DFT results

According to r²SCAN, molybdenum impurity at the CSL Σ5 (310)[001] symmetric tilt boundary in fcc rhodium (most compressed Rh substitutional site, solute coverage 1/0.91 nm⁻²) (remark: this method missed its lab check) has a ΔE_seg (bulk Rh substitutional reference, negative = exothermic segregation) of -0.21 eV.

At the RPBE level, Mg at the Rh(111)/α-quartz SiO2(0001) coincidence interface with O-terminated SiO2 (Γ = 1/0.81 atoms/nm², 13:4 interface supercell, twisted by 13.9°, SiO2 lattice strained -1.5% and -1.5%) (remark: not checked against measurements; an idealized interface, with no sites tried inside the SiO2; a lower, rearranged form isn't counted) shows a minimum segregation energy over all sites, relative to a substitutional site in bulk Rh (negative if bound) of -2.24 eV.